| Compound | Space group | System | Method | Volume [Å³/atom] |
|---|---|---|---|---|
| Hf2Ti2IrCu | P4/mmm | -3.6% biaxial strain in the (001) plane | r2SCAN meta-GGA | 16.4 |